Simulation summary

Crystal	Symmetry	Functional	Modulus of rigidity [GPa]	Modulus of elasticity [GPa]	Poisson's coefficient ν	Calculated density [g cm⁻³]	Incompressibility K [GPa]	Universal anisotropy factor AU
Pt2AgIn	P4/mmm	r2SCAN	57.9	156	0.35	15.3	173	0.50